Computed values

Crystal & Space group & Theory & Result \\
\hline
orthorhombic Al$_6$Mn$_5$ & No. 71 & HSE03 & total magnetic moment per atom 1.46 μB per atom \\
orthorhombic GeAs$_2$S$_2$Te$_2$ & No. 25 & PET-OMat-S (machine-learned potential) & volume per atom 26.0 Å³/atom \\